Crystal  Case  Theory  Computed thin-slab band gap with surface states for the starting surface [eV]  Slab HOMO energy vs. vacuum before reaction [eV]  Vacuum-referenced LUMO level of the slab prior to the reaction [eV]  Computed band gap E_g of the thin slab with surface states at the transition-state geometry [eV]  Computed gap between the highest occupied and lowest unoccupied levels of the reacted thin slab (surface states included, any gaseous product removed) [eV]  Position of the slab's highest filled level on the vacuum scale following the reaction and release of any volatile product [eV]
α-cristobalite SiO2(101) with 4.9 single silanols per nm²  reaction O-SiHCl2* + H2O → O-SiCl2(OH)* + H2 (co-reactant's ligand exchange; following O-H* + SiHCl3 → O-SiHCl2* + HCl; the grafted Si is bonded to one O of the surface), 1.63 nm² cell  HSE06-D3(BJ)//r2SCAN+rVV10  7.79  -9.00  -1.21  6.50  7.52  -9.11